HSE06 hybrid DFT predicts that Ga2NiO4 (P-3m1) (remark: doubtful: it includes the strain energy of another functional's geometry) has a heat of formation of -1.73 eV per atom.

r2SCAN meta-GGA gives Sc3Ir2In3 (P-62m) (on the lattice of Ti3Ir2In3) a N(E) within ~0.2 eV of EF of 0.565 states/eV per atom.

r²SCAN+D3(BJ) predicts that Cs3Rb3Cl2Br4 (C2) has a heat of formation of -2.20 eV per atom.

MS-PBEl gives AgRaSF (P4/nmm) a calculated energy gap of 1.55 eV.